First-principles data

According to HSEsol, the (11-20) surface of Ti2Ru3Sb2 (R3m) (4.4 Å film) has an ionization potential (IP) of 4.53 eV.
According to DFT (PBEsol), Sn2HgS3(1 0 0) (No. 139) (film thickness 7.9 Å) has an ionization potential (IP) of 4.73 eV.
According to MS-B86bl, a sheet of SiS (Cmc21) (4 layers) (remark: doubtful: the cells may differ in a second way, such as a distortion that only some of them made, so their differences needn't come from the stated change) has an ionization potential (IP) of 4.95 eV.
At the MS-PBEl level, Ba2GeO4(0 0 1) (No. 139) (film thickness 6.5 Å) shows an ionization potential (IP) of 2.81 eV.